DFT results

hydroxylated wurtzite ZnO(0001) (5.6 bridging OH/nm²) following adsorption of 0.9 HCl/nm², periodic surface cell, 1.08 nm² in area by r2SCAN+rVV10 (remark: a rebuilt layer, which a real surface needn't reach; from a provisional projection; the polar slab has an unscreened field) => avg. ICOHP (O–Zn back bonds, intact), before modification, surface O binding 1 added H -1.60 eV, average O-Zn back-bond ICOHP after surface modification (unbroken bonds, surface O with 1 added H) -1.82 eV